We ran DFT-HSE06 on a (0 0 1)-oriented surface of Ti-Pt compound Ti2Pt3 (space group #63) (d_slab = 4.6 Å) and found that its work function is 4.51 eV.